Cd₄Hg₄S₇Se [P3m1] by r2SCAN+D4+SOC → formation energy -0.55 eV per atom